Calculated properties

LAK on r2SCAN geometries run on a-InGaZnO4 (low density, 4.75 g/cc), O atom (neighbours Zn at 1.97 Å (which has 3 O), Zn at 2.11 Å (3 O), In at 2.15 Å (5 O), In at 2.16 Å (5 O); 2.72 Å from the defect) at an O vacancy holding one H (charge +1; as H on metal; the missing O was bonded to 1 In and 3 Zn; nearest metals Zn at 1.9 Å, In at 1.9 Å, Zn at 2.0 Å, Zn at 3.1 Å and Zn at 3.2 Å) (remark: such values missed their lab check; a learned potential made the glass) finished: quadrupole coupling C_Q of ¹⁷O = 2.25 MHz, field-gradient asymmetry η = 0.61